{"formula": "Ca₂PtPdPb₄", "sg": "#38", "xc": "PET-MAD-S 1.6 (machine-learned potential)", "remark": "doubtful: it relaxed to a cell whose proportions differ from the given one's by over 8%", "lowest optical phonon at the zone centre (negative if imaginary) [cm⁻¹]": 42.95}
{"formula": "PtTl₂F₆", "sg": "#164", "case": "uniaxial strain ε = +3% along [11̄00]", "xc": "HSE06", "onset of strong absorption (10 per μm) [eV]": 4.085, "reflectance at 589 nm [%]": 9.544, "refractive index at 589 nm": 1.894, "extinction coefficient at 589 nm": 0.000, "refractive index at 193 nm": 2.213, "extinction coefficient at 193 nm": 0.065}
{"formula": "Ta₂Mo₅", "sg": "#166", "case": "(101̄0) biaxial strain, ε = -1%", "xc": "PBEsol", "volume [Å³/atom]": 15.8}
{"formula": "TlGaSSe", "sg": "P63mc", "xc": "r²SCAN+D3(BJ)", "calculated band gap [eV]": 0.44}